Ba(110) on LaScO3(100) (orthorhombic perovskite structure) | r2SCAN+rVV10 | interface spacing 2.46 Å
film of Mo(110) on BeO(10$\bar{1}$0) | r2SCAN+rVV10 | interface spacing 2.29 Å
Bi(0001) on ZrO2(101) (tetragonal zirconia structure) | r2SCAN+rVV10 | interface spacing 2.53 Å
film of Au(001) on BaWO$_4$(001) | r2SCAN+rVV10 | interface spacing 2.45 Å
film of Pt(001) on α-cristobalite-type SiO$_2$(001) | r2SCAN+rVV10 | interface spacing 1.48 Å
film of Sn(100) on AlN(11$\bar{2}$0) | r2SCAN+rVV10 | interface spacing 2.39 Å
film of Cr(110) on β-gallia-type Ga$_2$O$_3$(100) | r2SCAN+rVV10 | interface spacing 1.95 Å
film of Pd(001) on LaInO$_3$(100) | r2SCAN+rVV10 | interface spacing 1.65 Å